A Vac_O^0 center in α-Zn3V2O8 was studied in r²SCAN with the RPA's correction, where its oxygen vacancy energy E_vac with the random-phase approximation (RPA) correction equals 4.79 eV.
A V_O^0 center in ilmenite CdSnO3 was studied in r²SCAN with the RPA's correction, where its oxygen vacancy energy E_vac with the random-phase approximation (RPA) correction equals 4.24 eV.